DFT results

GGA-PBEsol predicts that the neutral germanium vacancy (V(Ge)) (next to 4 Si) in ordered Si0.5Ge0.5 (space group R3) (32-atom host supercell, Si-rich regime) has a ΔEf of 1.46 eV.
r²SCAN+rVV10 gives a neutral oxygen self-interstitial (O(i)) in Bi2MnO6Zn (space group R3) (relative to the pure elements, supercell of 30 atoms) (remark: doubtful: it includes the strain energy of another functional's geometry) a ΔEf of 1.02 eV.
GGA-PBEsol gives MoNi8V (space group P4/m) a N(E) within ~0.4 eV of EF of 1.217 states/eV per atom, an arithmetic mean of the Voigt and Reuss shear moduli of 101.0 GPa, a Young's modulus (Voigt–Reuss–Hill average) of 266.6 GPa, a maximum zone-centre vibrational frequency of the computational cell of 275.3 cm⁻¹, a formation energy referenced to the I4/m phases of MoNi4 and VNi4 of 0.468 meV atom⁻¹ and a Poisson's ratio (Hill) of 0.320.
HISS predicts that AgC2Nb4Sn(11-20) surface (space group P-6m2) (t_film = 4.8 Å) has a theoretical bandgap energy of 0.00 eV.
r²SCAN gives Al9Co4Ni2 (space group R3) a N(E) within ~0.4 eV of EF of 0.605 states/eV per atom and a formation energy referenced to the P-3m1 phases of Co2Al3 and Ni2Al3 of -2.235 meV atom⁻¹.
BLYP predicts that AgInMg2Se4(0 1 0) surface (space group Cm) (t_film = 4.3 Å) has an ionization potential (IP) of 5.34 eV.
HSE gives Cd3BeS2Te2 (space group Pm) an a of 7.296 Å, a cell length b of 4.227 Å, a lattice parameter c of 7.438 Å, a density ρ of 5.136 g/cm3, a mean nearest-neighbour distance of 2.415 Å and a mean bond length at the Cd site for 4-fold coordination of 2.667 Å.
r²SCAN predicts that a slab cut parallel to the (11-20) plane of B4CaNb (≈8-Å-thick layer) has a N(E) within ~0.2 eV of EF of 0.371 states/eV per atom.
HSE gives ErVO4 (space group I41/a) a magnetization M of 0.50 μB per atom.
GGA-PBEsol predicts that Fe3Ti2Zr (space group P4/mmm) has an a of 2.982 Å, a lattice parameter c of 9.012 Å, a density ρ of 7.348 g/cm3, a mean nearest-neighbour distance of 2.563 Å and a minimum atomic pair distance r_min of 2.537 Å.
GGA-PBEsol gives a zirconium dopant on a magnesium site (Zr(Mg)) in chalcopyrite magnesium silicon phosphide (site fraction 1/10) an energy of substitution of 1.37 eV.
r²SCAN gives Mo3TaTi(0 1 0) surface (space group Fmm2) (t_film = 4.5 Å) a N(E) within ~0.2 eV of EF of 0.990 states/eV per atom.
HSE predicts that a rhenium dopant on a molybdenum site (Re(Mo)) in Fe3Hf2Mo (space group R-3m) (site fraction 1/4) (remark: not the ground state) has a N(E) within ~0.4 eV of EF of 0.444 states/eV per atom, a spin polarization P close to the Fermi level of 20.24 %, a net magnetic moment of the simulation cell (spin only) of 23.37 μB and a maximum atom-resolved spin moment of 2.782 μB.
HSE predicts that an oxygen dopant on a nitrogen site (O(N)) in C3NTi3V (space group R3m) (site fraction 1/4) has an energy of substitution of -1.58 eV.
GAM predicts that CoNb(0 0 1) surface (space group Pnma) (t_film = 10.0 Å) has a workfunction of 3.86 eV.
GGA-PBEsol gives Ge2InPd7(1 0 0) surface (space group I4/mmm) (t_film = 6.0 Å) a workfunction of 4.81 eV.
r²SCAN gives the neutral indium vacancy (V(In)) (site 2 of 2) in Al3As6BIn2 (space group Cm) (36-atom supercell) a mean radial displacement of the defect's first coordination shell (positive outward) of -0.296 Å and a greatest distance moved by any host atom of 0.448 Å.
HSE03 gives GeNbTa (space group Pnma) a N(E) within ~0.4 eV of EF of 0.325 states/eV per atom.
B1WC predicts that a neutral Sn vacancy (next to 4 S and 2 Te) in Pb3Sn2S3Te2 (space group Cm) (30-atom cell) (remark: doubtful) has a theoretical maximum gap around the Fermi energy of 0.789 eV.
LDA predicts that a hafnium dopant on a zirconium site (Hf(Zr)) in N3TiVZr (space group P3m1) (site fraction 1/4) (remark: doubtful: it includes the strain energy of another functional's geometry) has an energy of substitution of -0.11 eV.
GGA-PBEsol gives HfSi2Ta3(1 1 0) surface (space group Fmm2) (t_film = 8.8 Å) a surface formation energy of 2.60 J m⁻².
rVV10 gives Br substituting for Te (site 1 of 3) in a sheet of Pt4S2Se3Te3 (1 in 6) an energy of substitution of -0.16 eV.
r²SCANh gives AsGaInN (space group Pmc21) a theoretical maximum gap around the Fermi energy of 0.464 eV and a theoretical HOMO-LUMO gap of 0.464 eV.
LDA gives a neutral yttrium antisite on the copper site (Y(Cu)) in CuRu3Y2 (space group R-3m) (relative to the pure elements, supercell of 24 atoms) (remark: doubtful: it includes the strain energy of another functional's geometry) a ΔEf of 1.01 eV.